DFT results

According to PBEsol ΔSCF on HSE06 geometries, a Ge atom (bonded to 2 Si at 2.41 to 2.57 Å and 2 Ge at 2.44 Å; 4.2 Å from the defect's centre; 0.6 Å into the Ge from the interface) at interstitial H (charge -1; 1.9 Å into the Si from the interface) in a stack of pseudomorphic Ge on Si(001) (remark: atoms' shifts narrowly missed their lab check; one small model of the interface) has a ΔBE(Ge 2p) vs. the interior mean of defect-free Ge of -0.55 eV, an initial-state contribution to the Ge 2p core-level shift relative to the mean line position inside the defect-free Ge of -0.53 eV and a contribution of final-state effects to ΔEB(Ge 2p), measured from the mean EB inside the Ge without the defect of -0.02 eV.
At the PBEsol ΔSCF on r2SCAN+rVV10 geometries level, a surface Ti atom (bonded to 5 N and H; 0.2 Å below the adsorbate-free surface's top heavy atom) beside the adsorbed product of the step Ta(NtBu)(NEt2)3 → Ta(NtBu)(NEt2)2* + NEt2* on bare TiN(100) (coverage 0.86 per nm²) (remark: its lab check passed, but had no case like this; the product may have lower forms) shows a Ti 2p3/2 core-level shift with respect to the substrate line of -0.04 eV.
According to harmonic transition-state theory on r2SCAN+rVV10//rev-vdW-DF2, the reaction Ir(cod)(Cp)* + H* → Ir(cod)* + CpH* on Ir(100) (cod: 1,5-cyclooctadiene) (remark: the same calculation in rev-vdW-DF2 missed its lab check on barriers; the path may rise further; only an estimate, as no saddle converged) has a log10 of the forward rate coefficient in s⁻¹ per surface site at 200 °C, for unit coverages of the reactants of 8.0, a log10 of the forward rate coefficient in s⁻¹ per surface site at 300 °C, for unit coverages of the reactants of 8.7, a log10 of the forward rate coefficient in s⁻¹ per surface site at 400 °C, for unit coverages of the reactants of 9.3 and a log10 of the site-normalized backward rate constant in s⁻¹ at unit coverages, 300 °C of -18.5.
At the LAK on r2SCAN geometries level, a Ga atom (bonded to 4 O; 2.24 Å from the defect) at an O vacancy holding two H (charge 0; as two H on metals; the missing O was bonded to 2 Ga and 2 Zn; nearest metals Ga at 2.2 Å, Ga at 2.4 Å, Zn at 2.5 Å, Zn at 2.6 Å and Ga at 3.6 Å) in amorphous oxide of Ga and Zn in the atomic ratio 2:1 (remark: such values missed their lab check; a learned potential made the glass) shows a C_Q(⁷¹Ga) of -12.3 MHz.
At the HSE06 on r2SCAN geometries level, a Ga atom (bonded to 4 O; 3.14 Å from the defect) at an O vacancy holding one H (charge +1; as H on metal; the missing O was bonded to 3 In; nearest metals In at 2.0 Å, In at 2.1 Å, In at 2.4 Å, Ga at 3.1 Å and Zn at 3.3 Å) in amorphous indium gallium zinc oxide with an atomic ratio of In:Ga:Zn = 2:3:1 (remark: such values missed their lab check; a learned potential made the glass) shows a C_Q(⁷¹Ga) of -15.7 MHz.
According to r2SCAN-D4//rev-vdW-DF2, the sublimation Al2(C7H17N2O)2(Me)4(s) → Al2(C7H17N2O)2(Me)4(g) (C7H17N2O has SMILES CN(C)CC([O-])CN(C)C) (hypothetical molecular crystal, packing as in the In analogue, space group P1̄, 1 formula unit per primitive cell, disorder removed by choosing one ordered arrangement) (remark: the same calculation in rev-vdW-DF2 missed its lab check on differences between like compounds) has an enthalpy of sublimation at 298 K of 112.9 kJ mol⁻¹.
According to RPBE//rev-vdW-DF2, the reaction Ta(CH₃)₃Cl₂* → Ta(CH₃)₂Cl₂* + CH₃* on Si-terminated TaSi₂(101̄2) precovered with 3.9 N(CH₃)₂ per nm² (surface cell area 1.53 nm²) (remark: the layer rearranges into a higher form than its reference, and a lower one may exist; getting through the layer probably has a higher barrier; the reactant is unbound in this method, so this means little) has a forward barrier Ea,fwd, referenced to the adsorbed reactant of 4.69 eV.
According to RPBE//r2SCAN+rVV10, the etch step NF3(g) → 2 F (each on 1 Zr) + F (on 2 Zr) + N (on 1 O), which forms NO, with the surface's Zr-O and Zr-O parted, where the NO is held as a cation (NF3 breaking its N-F bond) on clean monoclinic ZrO₂(1̄11) surface (1.33 nm² surface cell) (remark: not checked against measurements) has a reaction barrier with respect to the adsorbed reactant of 0.29 eV, an energy of the transition state relative to the isolated reactants of 0.51 eV, a reverse activation energy of 5.01 eV and an effective barrier, defined as the largest rise from any state to a later state of 0.51 eV.
At the harmonic transition-state theory on rev-vdW-DF2 level, SiBrI₂* → SiBrI* + I* on the Sc/Si-terminated ScSi(010) surface (lattice constants c < a < b) (remark: this method missed its lab check on barriers; further bonds break past the saddle) shows a 200 °C forward rate constant, log10(k/s⁻¹) of 12.0, a 300 °C forward rate constant, log10(k/s⁻¹) of 12.0, a 400 °C forward rate constant, log10(k/s⁻¹) of 12.1 and a log10 of the site-normalized backward rate constant in s⁻¹ at unit coverages, 300 °C of 3.0.
According to LDA on r2SCAN+rVV10 geometries, a shorted FeCAP made of (001)-oriented Pca21 HfO₂ and W(110) electrodes (8 cation planes thick, bcc W strained to fit the film, abrupt single-domain model, polarization counted from cubic fluorite, with 1/2 O added and 1/2 H added for each outermost cation at its top interface, polarized toward the top interface) (remark: the same calculation in HSE06 missed its lab check) has a conduction-band offset from the electrode Fermi level (P away from the interface) of 1.46 eV, an EC − EF at the interface that the polarisation points towards of 1.73 eV, an EF − EV at the interface that the polarisation points away from of 2.84 eV and a p-type SBH (polarization into the interface) of 2.57 eV.
At the HSE06 hybrid DFT level, the Hᵢ-Ga_Si associate in 4H-silicon carbide (4H polytype, charge -1, spin 1/2, on the quasi-cubic site of Si, about Cs symmetry, nucleus: Si with 4 C at 1.89 to 1.91 Å and 1 H at 2.00 Å, 2.0 Å from the atom with the most spin) (remark: this charge is never the stable one) shows an integrated spin magnetization in the atom's Voronoi volume of 0.015 electrons, a spin-up minus spin-down s occupation in the atom's PAW sphere of 0.004 electrons, a local p-channel spin population (PAW-sphere projection) of -0.004 electrons and a d-projected spin magnetization within the atom's PAW sphere of 0.012 electrons.
At the r2SCAN+rVV10 level, pristine rutile GeO₂(110) after substitution of 2 Br for each of 5.6 O/nm² (1.07 nm² surface cell) (remark: a rebuilt layer, which a real surface needn't reach; sensitive to the slab's thickness) shows a back-bond scission count per cell of 22.
According to r2SCAN+rVV10//rev-vdW-DF2, on-surface decomposition of Mo(N(CH₃)₂)4* to Mo(N(CH₃)₂)3* and N(CH₃)₂* on Mo(110) with an Zn coverage of 14.3 per nm² (surface cell area 1.75 nm²) (remark: the same calculation in rev-vdW-DF2 missed its lab check on clean surfaces' barriers; DFT didn't follow the whole path) has a forward barrier Ea,fwd, referenced to the adsorbed reactant of 0.32 eV and an apparent activation barrier, referenced to the gas-phase reactant of -0.79 eV.
At the HSE06 hybrid DFT level, Li on Al's site next to Mg on Al's site in wurtzite AlN (space group P63mc) (charge -1, spin 1, about Cs symmetry, nucleus: N with 3 Al at 1.90 to 1.91 Å and 1 Li at 2.23 Å, 3.48 Å from the atom with the most spin) shows a local p-channel spin population (PAW-sphere projection) of 0.496 electrons.
At the HSE06 on r2SCAN geometries level, the recoil ejection of Zn from the surface of clean wurtzite ZnO(101̄0) surface (1.34 nm² cell at 0 K, Zn with 3 Zn-O bonds to the surface lying 0.34 Å below the highest atom, kick at 50° from the outward normal and a random open azimuth) (remark: not checked against measurements) shows a ΔE for removal of neutral Zn to infinity (all atoms frozen) of 6.75 eV.
At the harmonic transition-state theory on rev-vdW-DF2 level, the reaction SiHCl3* → SiHCl2* + Cl* on Co/Si-terminated CoSi(100) precovered with 13.7 Si per nm² (1.17 nm² cell) (remark: this method missed its lab check on clean surfaces' barriers; the saddle is mainly another motion than the bond's breaking) shows a 200 °C forward rate constant, log10(k/s⁻¹) of 6.1, a 300 °C forward rate constant, log10(k/s⁻¹) of 7.2, a 400 °C forward rate constant, log10(k/s⁻¹) of 8.0, a log10 of the site-normalized backward rate constant in s⁻¹ at unit coverages, 300 °C of -1.9 and a log10 of the reaction probability per incident gas molecule at 300 °C of -5.2.
At the HISS level, Ti on Hf's site in HfSiO4 (space group I41/amd) (net spin 1 μB at charge -1 and 2 μB at charge -2) (remark: the carrier changes its orbital on the way; such barriers missed their lab check, and real ones can be far lower) shows a Marcus activation energy for electron capture by the defect in charge state -1 of 0.00 eV.
According to r2SCAN meta-GGA, Zn₂SnO₄ (P₄₁₂₂) doped to 1.5×10²¹ cm⁻³ with W on the Zn sublattice (6.25% of sites) (neutral dopants periodically arranged on sites of symmetry 2 with 6-fold oxygen coordination, undoped lattice constants from r2SCAN, SOC omitted) (remark: not checked against measurements) has a ΔEV on doping (host-core aligned) of -0.092 eV, an unfolded spectral weight of the valence band maximum of 85 %, a W character of the VBM of 0.3 %, a VBM spin splitting (minority − majority) of 0.019 eV, a doping-induced conduction band edge shift (aligned at the host cores) of -0.058 eV and a CBM spectral weight of 93 %.
According to r2SCAN meta-GGA, the Hᵢ-Y_Hf associate in HfZrO₄ (HZO) (space group Pc) (polar orthorhombic phase, Hf and Zr in alternate (001) planes, charge 0, atom: Y with 7 O at 2.15 to 2.34 Å, part of the defect) has a QTAIM atomic charge of Y in the ground state of 2.24 e.
According to PBEsol ΔSCF on r2SCAN+rVV10 geometries, a surface Al atom (bonded to 7 Al, and to C of the adsorbate; 0.3 Å above the adsorbate-free surface's top heavy atom) beside the adsorbed product of the step CoCp2 → Co(C5H5)* + C5H5* on adsorbate-free Al(111) (0.91 nm⁻² coverage) (remark: its lab check passed, but had no case like this; the product may have lower forms) has an Al 2p3/2 core-level binding energy (CLBE, Fermi-level reference, aligned to one measured peak) of 73.02 eV and an Al 2p3/2 core-level shift with respect to the substrate line of 0.38 eV.
At the rev-vdW-DF2 level, AlH3(N(CH3)3) adsorbed on Al/Co-terminated CoAl(110) precovered with 6.6 Cl per nm² (surface cell area 0.91 nm²) (remark: the layer rearranges into a higher form than its reference, and a lower one may exist) shows a r_max(Al–H), adsorbate-internal bonds of 1.83 angstrom.
According to r2SCAN on HSE06 geometries, the Oᵢ-Oᵢ associate in hexagonal lanthanum oxide (charge -1, spin 1/2, about C1 symmetry, nucleus: O with 4 La at 2.34 to 2.41 Å and 2 O at 2.41 to 2.56 Å, 2.41 Å from the atom with the most spin) (remark: this charge is never the stable one; in a test radical the isotropic part was over 25% off the all-electron value) has an isotropic part of the ¹⁷O hyperfine tensor of -31.2 MHz and an axial component of the ¹⁷O hyperfine tensor, (A∥ − A_iso)/2 of -24.0 MHz.
At the transition-state theory on r2SCAN+rVV10 level, the reaction Si-O + NH3 → Si-NH2 + H-O of one molecule with one Si-O bond in a-Zn₂SiO₄ (one typical bond, r(Si–O) = 1.64 Å, CN(attacked Si) = 4 O, CN(leaving O) = 1 Si + 2 Zn, θ at O = 121°, 125° relative to the bond) (remark: not checked against measurements; a learned potential made the glass; other bonds change too; may be several orders of magnitude too high; the search is unsure in glasses with a metal; the highest of 2 saddles; includes the molecule's move from another atom, where it may react more easily; rough, as the saddle's unstable mode wasn't resolved; a higher saddle may lie on the way; no tunnelling or back reaction) shows an intrinsic rate constant at 25 °C with the molecule in place at the bond (log10 of the value in s⁻¹) of -8.5.
According to r2SCAN+rVV10, a short-circuited HfN(111)/Al₀.₇₅Y₀.₂₅N(0001)/HfN(111) capacitor with a wurtzite film and N-terminated electrodes (thickness = 8 cation planes, lower-concentration cation in ordered zigzag chains, misfit strain applied to the rock-salt HfN electrodes, abrupt interfaces and a single domain assumed) (remark: not checked against measurements; an electrode reconstructed) has a normalized out-of-plane polarization P/P_bulk in the middle of the film of 98 %.